First-principles data

- Sc10BC [C2/m]: PBEsol (remark: doubtful: the cell and its end members may not have kept one structure) ΔH_mix relative to Sc5C (R-3m) and Sc5B (R-3m) 11.80 meV per atom